DFT results

Sc2BiTe (P63/mmc) by r2SCAN meta-GGA -> rigidity modulus 38 GPa, modulus of elasticity 96 GPa
Cu4MgSb (F-43m) by r2SCAN meta-GGA -> mass density 7.58 g/cm^3, cohesive energy per atom 3.35 eV/atom, Fermi-level density of states 0.328 per eV per atom
Sr3Nb4O12 (Im-3) by r2SCAN meta-GGA -> mass density 5.37 g/cm^3, E_hull (compound itself excluded from the hull) 2 meV per atom, cohesive energy per atom 6.56 eV/atom, Fermi-level density of states 0.20 per eV per atom
Ti5Si (R32), interstitial F by r2SCAN meta-GGA -> binding energy for single-F insertion 3.47 eV, ΔV_rel(F_i) 22.7 Å3, change in total cell magnetisation on addition of one fluorine atom 0.02 Bohr magnetons